We ran HSE12+SOC on the lithium magnesium aluminum selenide LiMg2AlSe4 (No. 82) and found that its computed E_g is 3.9 eV.
When Ba3GeHfO7 (No. 107) is calculated with hybrid DFT (HSE06), the computed E_g is 4.0 eV.